Calculated properties

Formula & Symmetry & Method & Remark & TO phonon at Γ [cm⁻¹] & experiment \\
\hline
zinc-blende AlN & - & B3LYP & - & 650 & zone-centre TO phonon 655 cm⁻¹ (zincblende) \\
cubic BaF$_{2}$ & - & r²SCAN0 & - & 189 & zone-centre TO phonon 184 cm⁻¹ (fluorite, 298 K) \\
GdK$_{3}$F$_{6}$ & P2$_{1}$/c & PBE+D3 & the highest polar mode's & 365 & - \\
CdCl$_{2}$ & R-3m & r²SCAN+rVV10 & the highest polar mode's & 208 & - \\
YbTe & Fm-3m & OFR2 & - & 125 & zone-centre TO phonon 98 cm⁻¹ (IR) \\
c-ZrO$_{2}$ & - & vdW-DF-cx & - & 254 & zone-centre TO phonon 354 cm⁻¹ (fluorite) \\
HfCs$_{2}$F$_{6}$ & P-3m1 & HSE06 hybrid DFT & the highest polar mode's & 465 & - \\
rock-salt PbSe & - & vdW-DF-cx & - & 56.5 & zone-centre TO phonon 44 cm⁻¹ (NaCl type, 77 K) \\
α-KHF$_{2}$ & I4/mcm & DFT-LDA & the highest polar mode's & 1699 & - \\
WAg$_{2}$O$_{4}$ & Pnn2 & PBE0 & the highest polar mode's & 918 & - \\
sulvanite Cu3VS4 & P-43m & GGA-PBEsol & the highest polar mode's & 451 & - \\
KI & Fm-3m & r2SCAN meta-GGA & - & 101 & zone-centre TO phonon 102 cm⁻¹ (NaCl type) \\